DFT results

wurtzite GaN [P63mc, no. 186], P-N pair (P_{N}–N_{i}), charge 0, spin 1/2, about Cs symmetry, nucleus: Ga with 4 N at 1.93 to 1.96 Å, 5.07 Å from the atom with the most spin, mean of 2 alike
functional: PBEsol on HSE06 geometries
remark: the isotropic part lacks core polarization
A_iso(⁶⁹Ga): 31.7 MHz
⁶⁹Ga anisotropic hyperfine parameter b (A∥ = a + 2b): 2.12 MHz